According to optB88-vdW, a neutral S monovacancy (site 2 of 3) in Mo2S3Se (#156) (cell size N_atoms = 24) has a calculated energy gap between occupied and unoccupied states of 0.184 eV. According to DFT (PBEsol), Al-site Cd in In2AlAs2Sb (#156) (1/4 substitution) has a calculated energy gap between occupied and unoccupied states of 0.000 eV. At the RPBE+D3(BJ) level, Sb substituting for Se in trigonal Se (P3221) (3.7% Sb) shows a calculated energy gap between occupied and unoccupied states of 0.000 eV. At the DFT (PBE) level, Zn-site vanadium (next to 1 Se and 3 Te) in CdZnSeTe (#156) (1/8 substitution) (remark: doubtful: the moment doesn't fit the electron count, so bands are partly filled on this k-mesh) shows a calculated energy gap between occupied and unoccupied states of 0.000 eV.